DFT results

With HSE06 ΔSCF on r2SCAN+rVV10 geometries, we obtain for a Ru atom (in a molecule with no bond to the surface; bonded to 7 C) of intact adsorbed tricarbonyl(2,3-dimethylbutadiene)ruthenium on a-Al2O3 functionalized with OH at 7.2 groups/nm² (surface coverage 0.90 nm⁻²) (remark: not checked against measurements; one small patch, and a learned potential made the glass; the surface is metastable, as it has a lower form; less sure for a transition metal in a compound) a core-level Ru 3d5/2 binding-energy shift (relative to Ru bonded to 7 C in gaseous Ru(dmbd)(CO)3) of -0.20 eV.

With LAK on r2SCAN geometries, we obtain for a Zn atom (bonded to 4 O; to 3 O without the defect; 3.90 Å from the defect) at an O vacancy holding one H (charge +1; as H on metal; the missing O was bonded to 1 In and 3 Zn; nearest metals In at 2.0 Å, Zn at 2.1 Å, Zn at 2.3 Å, Zn at 3.1 Å and Zn at 3.2 Å) in amorphous InZnO_x (In/Zn = 1/5) (remark: such values missed their lab check; a learned potential made the glass) a ⁶⁷Zn quadrupole coupling constant (C_Q) of 32.5 MHz.

Calculations on a bilayer of GaSe-type GaInS2 (S-Ga-In-S from the bottom) in AbbA BaaB stacking (sites labeled bottom to top, uppercase for anions and lowercase for cations) with r2SCAN+rVV10 (remark: not checked against measurements) yield a potential step ΔV (upper minus lower vacuum) of -788.8 mV and an areal density of electrons transferred from the bottom to the top layer of -0.62 ×10¹² cm⁻².

Calculations on subsurface interstitial H under the Al/Ru-terminated RuAl(110) surface (1.3 H atoms/nm², most stable site up to 2.15 Å deep) with BEEF-vdW on rescaled rev-vdW-DF2 geometries (remark: the same calculation in rev-vdW-DF2 missed its lab check on pure metals) yield a hydrogen absorption energy E_abs referenced to gas-phase 1/2 H2 (negative values are exothermic) of 0.54 eV and a ΔE vs. H(ads) of 1.03 eV.

With HISS, we obtain for an O vacancy with 2 neighboring O replaced by 2 N, near the a-HfO2/a-SiO2 interface (within non-crystalline HfO2, 0.3 Å from interface no. 1) (remark: one site in one model; a metastable level in HSE06; involves a charge at which two N have bonded as N2 or its anion; the defect moves or rebonds away from this site; a nearby site is lower; a lower state of another sort isn't counted; includes a wider rearrangement of the stack; an unsure charge correction; the same calculation in HSE06 missed its lab check) a (+4/+3) charge transition level above the VBM of amorphous HfO2 of 5.44 eV.

Calculations on MoO2I2* + Al* → MoO2I* + AlI* on Mo(111) with optB88-vdW//rev-vdW-DF2 (remark: this method puts whole depositions too far uphill; a bond is so stretched that an adsorbate may be little more than its pieces; a pose with a barely broken bond is lower) yield a reaction energy at infinite separation of the adsorbed species of 0.52 eV.

With ωB97X-D3(BJ), we obtain for the gas-phase abstraction Mo(N(CH3)2)4 + CH3 → Mo(CH3NCH2)(N(CH3)2)3 + CH4 a charge on Mo in the first product from Hirshfeld population analysis of 0.73 e, a length of the new carbon–hydrogen bond in the second reaction product of 1.10 Å, a MBO of the newly formed C–H bond in product 2 of 1.00 and a net charge on C in the second product from Hirshfeld population analysis of -0.17 e.

Calculations on a Se vacancy plus one F atom near the interface of amorphous Al2O3 on monolayer WSe2 (1.6 Å inside the WSe2 monolayer, measured from interface 1) with HISS (remark: one site in one model; not checked against measurements) yield a passivation energy relative to a free F atom (positive for binding), EF at the conduction-band edge of monolayer WSe2 of 5.91 eV.

Calculations on the etch step ClF3(g) → ClF (on 1 O) + 2 F (each on 1 W) (ClF3 breaking its Cl-F bond) on bare monoclinic WO3(001) (1.08 nm² cell) with RPBE//r2SCAN+rVV10 (remark: not checked against measurements; the saddle covers only part of the step; the saddle may be that of another motion) yield a ΔE‡ relative to the adsorbed state of 0.94 eV, a transition state energy with respect to the separated reactants of 0.96 eV and a reverse activation barrier, Ea,rev of 1.08 eV.

With PBEsol on HSE06 geometries, we obtain for a pair made of a Te-on-P substitution and a P vacancy defect in GaP (gallium phosphide) (charge +1, spin 1/2, about C1 symmetry, nucleus: Ga with 3 P at 2.36 to 2.44 Å and 1 Ga at 2.70 Å, 3.74 Å from the atom with the most spin) (remark: this charge is never the stable one; the isotropic part lacks core polarization) a ⁶⁹Ga isotropic hyperfine coupling of 231 MHz and an anisotropic part (A∥ − a_iso)/2 of the ⁶⁹Ga hyperfine interaction of 10.9 MHz.

With DFT-r2SCAN, we obtain for 3C-SiC (F-43m) with Be on 6.25% of the Si sites (3.0×10²¹ cm⁻³) (periodic array of neutral dopants, at the undoped r2SCAN lattice, site symmetry -43m) (remark: not checked against measurements; another form is close in energy, and other methods may prefer it) an average distance from Be to its nearest neighbors of 1.906 Å, an off-site displacement of the beryllium atom of 0.00 Å, an average bond length of the replaced host atom before doping of 1.887 Å, a mean linear strain ε_lin if the fixed-cell constraint were released of -0.118 %, a Δa/a per unit doping concentration of -0.39 Å3 and a theoretical bandgap shift caused solely by the dopants' lattice strain of -0.002 eV.

With r2SCAN+rVV10, we obtain for tetragonal (P42/nmc) Hf0.5Zr0.5O2 with Mg on 6.25% of the cation sites and compensating vacancies on 3.12% of the O sites (clamped to the polar phase's (001) plane at 0% biaxial strain, in its own lowest orientation, one quasi-random Hf15Zr15Mg2O62 cell) (remark: this method missed its lab check) an energy relative to the polar orthorhombic Pca2_1 film of 9.1 meV per formula unit.